First-principles data

[r2SCAN meta-GGA] Fe5Co6Si (Immm): density ρ = 8.10 g/cm^3, E_compound − E_competing phases = 13 meV atom⁻¹, E_coh = 4.96 eV per atom, density of states at the Fermi level = 0.28 per eV per atom
[r2SCAN meta-GGA] Cd4Ge2O7(O3) (Imm2): largest principal value of the r2SCAN BTE lattice thermal conductivity tensor at 300 K = 1.22 W m-1 K-1
[r2SCAN, intrinsic part, bands filled at 300 K] SrGaGe (P6_3/mmc): unconventional spin Hall conductivity (r²SCAN, spin polarisation along the spin flow) = 11 ħ/e S/cm, spin Hall conductivity (r2SCAN) = 13 ħ/e S/cm
[Boltzmann equation in r2SCAN] CuIn3P2Te2 (P-4m2): Wigner coherence term as a fraction of the total lattice thermal conductivity at 300 K (r2SCAN, Boltzmann transport) = 0.42 %, ratio of κL in the most conductive direction to that in the least conductive at 300 K (Boltzmann transport, r²SCAN) = 1.68, smallest principal value of the lattice thermal conductivity tensor at 300 K from the Boltzmann transport equation with r²SCAN = 7.57 W m-1 K-1, ⟨Γ/ω⟩ (phonon BTE, r2SCAN, 300 K) = 0.74 %, mean phonon thermal conductivity at 300 K calculated with the r2SCAN functional = 11.0 W m-1 K-1
[r2SCAN+rVV10] Li4BeCl6 (Cc): modulus of rigidity = 12 GPa, Young's modulus E = 30 GPa
[r2SCAN meta-GGA] AlZr4N3 (P6_3/mmc): phonon-limited resistivity at 300 K along the most conductive direction (r2SCAN) = 57.93 μΩ·cm
[r2SCAN meta-GGA] Hf7ZrO16 (P-1): modulus of rigidity = 102 GPa, Young's modulus E = 262 GPa
[r2SCAN+rVV10] LiSr4B3N6 (Im-3m), (100) slab: valence band maximum below the vacuum level = 2.10 eV
[r2SCAN+rVV10] La5IrSe4 (I4/mmm): formation energy from the elements = -1.96 eV per atom
[r2SCAN with the coupling to phonons] trigonal BaSi2: Sommerfeld constant from r2SCAN with any spin-orbit coupling correction included = 2.67 mJ/(mol K²)
[HSE06, on the structure from r2SCAN+U, of the electrons alone, at long wavelengths] Li5Fe3Sb2O10 (P1): birefringence magnitude = 0.112, n = 1.969
[r2SCAN+U] Mn2V3O8 (Pca2_1): net magnetization = 1.00 Bohr magnetons per atom